When PdPtSi2S6 (Cm) is calculated with HSE06, the computed electronic band gap is 2.34 eV.
We ran LDA on Pb2GeBr6 (R-3m) and found that its computed electronic band gap is 1.90 eV.
When orthorhombic lutetium nickelate ([010]–[100] shear strain: +6.75%) is calculated with HSE12, the computed electronic band gap is 0.00 eV.
We ran PBEsol on Ga4Al2N3AsP2 (R3) and found that its computed electronic band gap is 0.00 eV.
We ran PBEsol on Ba4AgAuO6 (Cmcm) (at 20 GPa) and found that its computed electronic band gap is 1.54 eV.
When BaSb (P-62m) is calculated with SCAN+rVV10, the computed electronic band gap is 0.35 eV.
We ran HSE06 on Rb3SbF6 (R3) (under biaxial strain of +2% in the (0001) plane) and found that its computed electronic band gap is 5.78 eV.
We ran HSE06 on TiSnPtS6 (Cm) and found that its computed electronic band gap is 1.73 eV.
When LaCoPtSi2 (P4/nmm) (fixed LaIrPtSi2 cell) is calculated with PBEsol+DMFT, the computed electronic band gap is 0.00 eV.
When MgV2ZrO6 (R3) (ferromagnetic order) is calculated with WC, the computed electronic band gap is 0.00 eV.
We ran HSE06 on CsRbNaAs (P63mc) (at 2 GPa) and found that its computed electronic band gap is 1.02 eV.
When lithium tantalate (LiTaO3) (R-3c) ([0001]–[1-100] shear strain: +2.25%) is calculated with HSE06, the computed electronic band gap is 4.77 eV. Experimentally, unstrained LiTaO3 (R3c) has a band gap of 4.7 eV.